| Compound | System | Method | ΔE$_{mix}$ vs. isostructural 2D GeSe and 2D GeTe [meV/atom] |
|---|---|---|---|
| Ge$_4$Te$_3$Se | sheet | LDA | 9.719 |